Computed values

With HSE06 hybrid DFT, we obtain for orthorhombic ordered SnS0.5Te0.5 [No. 31] (constrained to the Ge2STe lattice) a calculated electronic band gap of 0.00 eV.

Calculations on CsCl-type CoHf with WC (remark: not the ground state) yield a density of states N(E) averaged over approximately E_F ± 0.2 eV of 0.876 states/eV per atom, a mean carrier speed at the Fermi energy of 3.707 10⁵ m/s, a spin polarization near the Fermi level of -1.04 % and a maximum local spin moment of 0.989 Bohr magnetons.